Computed values

At the GW (G₀W₀@PBE) level, zinc-blende GaAs shows a calculated band gap of 1.29 eV. In the lab, it shows a band gap of 1.43 eV (sphalerite, at Γ).